DFT results

At the DFT-PBEsol level, rhombohedral In₃Sc₃YN₇ (R3m) shows a mean electron effective mass of 0.44 m_e.